Computed values

compound & symmetry & system & theory & remark & result \\
\hline
amorphous In-Ga oxide (In:Ga = 1:1) & - & Ga atom (bonded to 4 O; 3.70 Å from the defect) at an O vacancy holding one H (charge +1; as H on metal; the missing O was bonded to 1 In and 2 Ga; nearest metals Ga at 1.6 Å, In at 2.1 Å, Ga at 2.1 Å, In at 3.5 Å and Ga at 3.7 Å) & LAK on r2SCAN geometries & such values missed their lab check; a learned potential made the glass & ⁷¹Ga quadrupolar coupling constant C_Q 32.0 MHz \\
N_O-H complex near the a-HfO2/a-In2O3 interface & - & d_int = 0.6 Å (in a-In2O3, from interface #1) & DFT-HSE06 & one site in one model; the passivant doesn't stay bonded at the defect; its depth differs with its charge & net magnetic moment (spin only) in charge state +6 0.00 Bohr magnetons \\
TaN & P-62m & Ga diffusing interstitially & optB86b-vdW on r2SCAN geometries & not checked against measurements; may not be converged with the cell's size & formation energy of the highest transition state for Ga migration, referenced to bulk Ga 10.65 eV \\
amorphous HfO2 with 6.7 OH per nm² & - & W atom (in Cl5W; bonded to 5 Cl, and to O of the surface) of reacted WCl6 (split into Cl5W (on Hf and O) and Cl (on Hf)), coverage 0.84 per nm² & HSE06 ΔSCF on r2SCAN+rVV10 geometries & its lab check passed, but had no case like this; one small patch, and a learned potential made the glass; its calibration, in a metal, may not carry over; other products may be lower; less sure, as electrons probably drifted into a level that the hole pulls down; functionals disagree widely; less sure for a transition metal in a compound & binding energy E_b of the tungsten 4f7/2 level with respect to the vacuum level of the surface without adsorbates (calibrated to one measured line) 41.19 eV \\